Calculated properties

According to HSE06 + SOC, electrons in the conduction band of lanthanum dititanate (La2Ti2O7) (space group No. 36) has a Seebeck coefficient S at T = 900 K and doping concentration 1e+18 cm⁻³ of -724 μV/K, a Seebeck coefficient S at T = 900 K and doping concentration 1e+19 cm⁻³ of -526 μV/K, a Seebeck coefficient S at T = 900 K and doping concentration 1e+20 cm⁻³ of -330 μV/K and a Seebeck coefficient S at T = 900 K and doping concentration 1e+21 cm⁻³ of -150 μV/K.

According to r2SCAN + SOC, electrons in the conduction band of Ga3CuP2Se2 (space group No. 115) (remark: The undoped crystal's own electrons and holes change the coefficient by 10 μV/K or more up to 10¹⁸ per cm³ at 900 K, and the second set's often at heavier doping and lower temperature too. Those values hang on the gap, and on giving electrons and holes the same relaxation time. r2SCAN usually makes a gap too narrow. HSE06 gives these bands a gap of 1.53 eV) has a Seebeck coefficient S at T = 900 K and doping concentration 1e+18 cm⁻³ of -488 μV/K, a Seebeck coefficient S at T = 900 K and doping concentration 1e+19 cm⁻³ of -349 μV/K, a Seebeck coefficient S at T = 900 K and doping concentration 1e+20 cm⁻³ of -192 μV/K and a Seebeck coefficient S at T = 900 K and doping concentration 1e+21 cm⁻³ of -107 μV/K.

According to r2SCAN + SOC, electrons in the conduction band of As2SeS2 (space group No. 14) has a Seebeck coefficient S at T = 900 K and doping concentration 1e+18 cm⁻³ of -590 μV/K, a Seebeck coefficient S at T = 900 K and doping concentration 1e+19 cm⁻³ of -395 μV/K, a Seebeck coefficient S at T = 900 K and doping concentration 1e+20 cm⁻³ of -204 μV/K and a Seebeck coefficient S at T = 900 K and doping concentration 1e+21 cm⁻³ of -65 μV/K.

According to r2SCAN + SOC, valence-band holes in IrCaNaH6 (space group No. 216) (remark: The holes are so heavy that they may hop rather than move in bands, which the calculation assumes) has a Seebeck coefficient S at T = 900 K and doping concentration 1e+18 cm⁻³ of 865 μV/K, a Seebeck coefficient S at T = 900 K and doping concentration 1e+19 cm⁻³ of 667 μV/K, a Seebeck coefficient S at T = 900 K and doping concentration 1e+20 cm⁻³ of 469 μV/K and a Seebeck coefficient S at T = 900 K and doping concentration 1e+21 cm⁻³ of 267 μV/K.

At the r2SCAN + SOC level, electrons in the conduction band of magnesium tetraboride (MgB4) (space group No. 62) (remark: The undoped crystal's own electrons and holes change the coefficient by 10 μV/K or more up to 10¹⁹ per cm³ at 600 K and up to 10¹⁹ at 900 K, and the second set's often at heavier doping and lower temperature too. Those values, of which some even have their sign reversed, hang on the gap, and on giving electrons and holes the same relaxation time. r2SCAN usually makes a gap too narrow. HSE06 gives these bands a gap of 0.67 eV) shows a Seebeck coefficient S at T = 900 K and doping concentration 1e+18 cm⁻³ of 1 μV/K, a Seebeck coefficient S at T = 900 K and doping concentration 1e+19 cm⁻³ of -237 μV/K, a Seebeck coefficient S at T = 900 K and doping concentration 1e+20 cm⁻³ of -295 μV/K and a Seebeck coefficient S at T = 900 K and doping concentration 1e+21 cm⁻³ of -117 μV/K.

At the HSE06 + SOC level, electrons in the conduction band of NaKS2O7 (space group No. 2) shows a Seebeck coefficient S at T = 900 K and doping concentration 1e+18 cm⁻³ of -563 μV/K, a Seebeck coefficient S at T = 900 K and doping concentration 1e+19 cm⁻³ of -366 μV/K and a Seebeck coefficient S at T = 900 K and doping concentration 1e+20 cm⁻³ of -179 μV/K.

At the HSE06 + SOC level, valence-band holes in Al2GaN3 (space group No. 8) shows a Seebeck coefficient S at T = 900 K and doping concentration 1e+18 cm⁻³ of 797 μV/K, a Seebeck coefficient S at T = 900 K and doping concentration 1e+19 cm⁻³ of 599 μV/K, a Seebeck coefficient S at T = 900 K and doping concentration 1e+20 cm⁻³ of 401 μV/K and a Seebeck coefficient S at T = 900 K and doping concentration 1e+21 cm⁻³ of 208 μV/K.

At the r2SCAN + SOC level, valence-band holes in α-Zr2N2S (remark: The undoped crystal's own electrons and holes change the coefficient by 10 μV/K or more up to 10¹⁸ per cm³ at 900 K, and the second set's often at heavier doping and lower temperature too. Those values hang on the gap, and on giving electrons and holes the same relaxation time. r2SCAN usually makes a gap too narrow. HSE06 gives these bands a gap of 1.42 eV) shows a Seebeck coefficient S at T = 900 K and doping concentration 1e+18 cm⁻³ of 482 μV/K, a Seebeck coefficient S at T = 900 K and doping concentration 1e+19 cm⁻³ of 369 μV/K, a Seebeck coefficient S at T = 900 K and doping concentration 1e+20 cm⁻³ of 191 μV/K and a Seebeck coefficient S at T = 900 K and doping concentration 1e+21 cm⁻³ of 81 μV/K.

At the HSE06 + SOC level, valence-band holes in AlZnAsS (space group No. 160) shows a Seebeck coefficient S at T = 900 K and doping concentration 1e+18 cm⁻³ of 632 μV/K, a Seebeck coefficient S at T = 900 K and doping concentration 1e+19 cm⁻³ of 436 μV/K, a Seebeck coefficient S at T = 900 K and doping concentration 1e+20 cm⁻³ of 253 μV/K and a Seebeck coefficient S at T = 900 K and doping concentration 1e+21 cm⁻³ of 108 μV/K.

According to HSE06 + SOC, valence-band holes in SnSrTe2 (space group No. 123) has a Seebeck coefficient S at T = 900 K and doping concentration 1e+18 cm⁻³ of 295 μV/K, a Seebeck coefficient S at T = 900 K and doping concentration 1e+19 cm⁻³ of 325 μV/K, a Seebeck coefficient S at T = 900 K and doping concentration 1e+20 cm⁻³ of 200 μV/K and a Seebeck coefficient S at T = 900 K and doping concentration 1e+21 cm⁻³ of 96 μV/K.

At the r2SCAN + SOC level, electrons in the conduction band of disodium tin hexahydroxide (Na2Sn(OH)6) (space group No. 148) shows a Seebeck coefficient S at T = 900 K and doping concentration 1e+18 cm⁻³ of -535 μV/K, a Seebeck coefficient S at T = 900 K and doping concentration 1e+19 cm⁻³ of -339 μV/K and a Seebeck coefficient S at T = 900 K and doping concentration 1e+20 cm⁻³ of -157 μV/K.

According to r2SCAN + SOC, valence-band holes in Sb2F7 (space group No. 11) has a Seebeck coefficient S at T = 900 K and doping concentration 1e+18 cm⁻³ of 772 μV/K, a Seebeck coefficient S at T = 900 K and doping concentration 1e+19 cm⁻³ of 574 μV/K, a Seebeck coefficient S at T = 900 K and doping concentration 1e+20 cm⁻³ of 377 μV/K and a Seebeck coefficient S at T = 900 K and doping concentration 1e+21 cm⁻³ of 190 μV/K.

At the HSE06 + SOC level, valence-band holes in BeCd4Te5 (space group No. 82) shows a Seebeck coefficient S at T = 900 K and doping concentration 1e+18 cm⁻³ of 618 μV/K, a Seebeck coefficient S at T = 900 K and doping concentration 1e+19 cm⁻³ of 421 μV/K, a Seebeck coefficient S at T = 900 K and doping concentration 1e+20 cm⁻³ of 231 μV/K and a Seebeck coefficient S at T = 900 K and doping concentration 1e+21 cm⁻³ of 83 μV/K.

According to HSE06 + SOC, valence-band holes in proustite silver orthothioarsenite has a Seebeck coefficient S at T = 900 K and doping concentration 1e+18 cm⁻³ of 561 μV/K, a Seebeck coefficient S at T = 900 K and doping concentration 1e+19 cm⁻³ of 364 μV/K and a Seebeck coefficient S at T = 900 K and doping concentration 1e+20 cm⁻³ of 179 μV/K.

At the HSE06 + SOC level, electrons in the conduction band of alpha-PbO2-type zinc(II) fluoride shows a Seebeck coefficient S at T = 900 K and doping concentration 1e+18 cm⁻³ of -533 μV/K, a Seebeck coefficient S at T = 900 K and doping concentration 1e+19 cm⁻³ of -337 μV/K and a Seebeck coefficient S at T = 900 K and doping concentration 1e+20 cm⁻³ of -155 μV/K.

At the r2SCAN + SOC level, valence-band holes in AgSrTeF (space group No. 129) shows a Seebeck coefficient S at T = 900 K and doping concentration 1e+18 cm⁻³ of 648 μV/K, a Seebeck coefficient S at T = 900 K and doping concentration 1e+19 cm⁻³ of 451 μV/K, a Seebeck coefficient S at T = 900 K and doping concentration 1e+20 cm⁻³ of 261 μV/K and a Seebeck coefficient S at T = 900 K and doping concentration 1e+21 cm⁻³ of 119 μV/K.

According to HSE06 + SOC, electrons in the conduction band of GaLiAs2O7 (space group No. 5) has a Seebeck coefficient S at T = 900 K and doping concentration 1e+18 cm⁻³ of -516 μV/K, a Seebeck coefficient S at T = 900 K and doping concentration 1e+19 cm⁻³ of -319 μV/K and a Seebeck coefficient S at T = 900 K and doping concentration 1e+20 cm⁻³ of -141 μV/K.

At the r2SCAN + SOC level, electrons in the conduction band of WBa2O5 (space group No. 62) shows a Seebeck coefficient S at T = 900 K and doping concentration 1e+18 cm⁻³ of -739 μV/K, a Seebeck coefficient S at T = 900 K and doping concentration 1e+19 cm⁻³ of -541 μV/K, a Seebeck coefficient S at T = 900 K and doping concentration 1e+20 cm⁻³ of -342 μV/K and a Seebeck coefficient S at T = 900 K and doping concentration 1e+21 cm⁻³ of -135 μV/K.

At the HSE06 + SOC level, holes in PtS2 (space group R-3m) shows a Seebeck coefficient S at T = 900 K and doping concentration 1e+18 cm⁻³ of 805 μV/K, a Seebeck coefficient S at T = 900 K and doping concentration 1e+19 cm⁻³ of 607 μV/K, a Seebeck coefficient S at T = 900 K and doping concentration 1e+20 cm⁻³ of 409 μV/K and a Seebeck coefficient S at T = 900 K and doping concentration 1e+21 cm⁻³ of 215 μV/K.

At the r2SCAN + SOC level, electrons in the conduction band of NbBi3O7 (space group No. 2) shows a Seebeck coefficient S at T = 900 K and doping concentration 1e+18 cm⁻³ of -754 μV/K, a Seebeck coefficient S at T = 900 K and doping concentration 1e+19 cm⁻³ of -555 μV/K, a Seebeck coefficient S at T = 900 K and doping concentration 1e+20 cm⁻³ of -356 μV/K and a Seebeck coefficient S at T = 900 K and doping concentration 1e+21 cm⁻³ of -154 μV/K.

At the HSE06 + SOC level, holes in Ba2GaSnAs (space group P21/m) shows a Seebeck coefficient S at T = 900 K and doping concentration 1e+18 cm⁻³ of 50 μV/K, a Seebeck coefficient S at T = 900 K and doping concentration 1e+19 cm⁻³ of 85 μV/K, a Seebeck coefficient S at T = 900 K and doping concentration 1e+20 cm⁻³ of 138 μV/K and a Seebeck coefficient S at T = 900 K and doping concentration 1e+21 cm⁻³ of 43 μV/K.

According to HSE06 + SOC, electrons in the conduction band of AlYGeO5 (space group No. 55) has a Seebeck coefficient S at T = 900 K and doping concentration 1e+18 cm⁻³ of -545 μV/K, a Seebeck coefficient S at T = 900 K and doping concentration 1e+19 cm⁻³ of -348 μV/K and a Seebeck coefficient S at T = 900 K and doping concentration 1e+20 cm⁻³ of -166 μV/K.

At the HSE06 + SOC level, valence-band holes in monoclinic bismuth scandium oxide shows a Seebeck coefficient S at T = 900 K and doping concentration 1e+18 cm⁻³ of 817 μV/K, a Seebeck coefficient S at T = 900 K and doping concentration 1e+19 cm⁻³ of 619 μV/K, a Seebeck coefficient S at T = 900 K and doping concentration 1e+20 cm⁻³ of 422 μV/K and a Seebeck coefficient S at T = 900 K and doping concentration 1e+21 cm⁻³ of 232 μV/K.

According to HSE06 + SOC, electrons in the conduction band of ZnLa2BaS5 (space group No. 140) has a Seebeck coefficient S at T = 900 K and doping concentration 1e+18 cm⁻³ of -568 μV/K, a Seebeck coefficient S at T = 900 K and doping concentration 1e+19 cm⁻³ of -372 μV/K, a Seebeck coefficient S at T = 900 K and doping concentration 1e+20 cm⁻³ of -189 μV/K and a Seebeck coefficient S at T = 900 K and doping concentration 1e+21 cm⁻³ of -51 μV/K.

At the HSE06 + SOC level, valence-band holes in GaCuTeSe (space group No. 24) shows a Seebeck coefficient S at T = 900 K and doping concentration 1e+18 cm⁻³ of 626 μV/K, a Seebeck coefficient S at T = 900 K and doping concentration 1e+19 cm⁻³ of 432 μV/K, a Seebeck coefficient S at T = 900 K and doping concentration 1e+20 cm⁻³ of 247 μV/K and a Seebeck coefficient S at T = 900 K and doping concentration 1e+21 cm⁻³ of 113 μV/K.

According to r2SCAN + SOC, valence-band holes in BaSeF6 (space group No. 166) has a Seebeck coefficient S at T = 900 K and doping concentration 1e+18 cm⁻³ of 801 μV/K, a Seebeck coefficient S at T = 900 K and doping concentration 1e+19 cm⁻³ of 603 μV/K, a Seebeck coefficient S at T = 900 K and doping concentration 1e+20 cm⁻³ of 405 μV/K and a Seebeck coefficient S at T = 900 K and doping concentration 1e+21 cm⁻³ of 208 μV/K.

At the HSE06 + SOC level, holes in LiBaAlF6 (space group P21/c) (remark: The holes are so heavy that they may hop rather than move in bands, which the calculation assumes) shows a Seebeck coefficient S at T = 900 K and doping concentration 1e+18 cm⁻³ of 933 μV/K, a Seebeck coefficient S at T = 900 K and doping concentration 1e+19 cm⁻³ of 735 μV/K, a Seebeck coefficient S at T = 900 K and doping concentration 1e+20 cm⁻³ of 537 μV/K and a Seebeck coefficient S at T = 900 K and doping concentration 1e+21 cm⁻³ of 339 μV/K.

At the hybrid DFT (HSE06) level, electrons in the conduction band of MoDyB4 (space group No. 55) shows a Seebeck coefficient S at T = 900 K and doping concentration 1e+18 cm⁻³ of -43 μV/K, a Seebeck coefficient S at T = 900 K and doping concentration 1e+19 cm⁻³ of -170 μV/K, a Seebeck coefficient S at T = 900 K and doping concentration 1e+20 cm⁻³ of -311 μV/K and a Seebeck coefficient S at T = 900 K and doping concentration 1e+21 cm⁻³ of -144 μV/K.

At the r2SCAN + SOC level, holes in CaGeO3 perovskite (space group Pnma) shows a Seebeck coefficient S at T = 900 K and doping concentration 1e+18 cm⁻³ of 836 μV/K, a Seebeck coefficient S at T = 900 K and doping concentration 1e+19 cm⁻³ of 638 μV/K, a Seebeck coefficient S at T = 900 K and doping concentration 1e+20 cm⁻³ of 440 μV/K and a Seebeck coefficient S at T = 900 K and doping concentration 1e+21 cm⁻³ of 247 μV/K.

According to HSE06 + SOC, holes in Ba3Sb2O (space group Pbam) has a Seebeck coefficient S at T = 900 K and doping concentration 1e+18 cm⁻³ of 162 μV/K, a Seebeck coefficient S at T = 900 K and doping concentration 1e+19 cm⁻³ of 470 μV/K, a Seebeck coefficient S at T = 900 K and doping concentration 1e+20 cm⁻³ of 293 μV/K and a Seebeck coefficient S at T = 900 K and doping concentration 1e+21 cm⁻³ of 115 μV/K.

According to r2SCAN + SOC, valence-band holes in Ga2InF9 (space group No. 150) (remark: The holes are so heavy that they may hop rather than move in bands, which the calculation assumes) has a Seebeck coefficient S at T = 900 K and doping concentration 1e+18 cm⁻³ of 892 μV/K, a Seebeck coefficient S at T = 900 K and doping concentration 1e+19 cm⁻³ of 694 μV/K, a Seebeck coefficient S at T = 900 K and doping concentration 1e+20 cm⁻³ of 496 μV/K and a Seebeck coefficient S at T = 900 K and doping concentration 1e+21 cm⁻³ of 299 μV/K.

According to r2SCAN + SOC, valence-band holes in massicot (plumbous oxide) has a Seebeck coefficient S at T = 900 K and doping concentration 1e+18 cm⁻³ of 858 μV/K, a Seebeck coefficient S at T = 900 K and doping concentration 1e+19 cm⁻³ of 660 μV/K, a Seebeck coefficient S at T = 900 K and doping concentration 1e+20 cm⁻³ of 462 μV/K and a Seebeck coefficient S at T = 900 K and doping concentration 1e+21 cm⁻³ of 264 μV/K.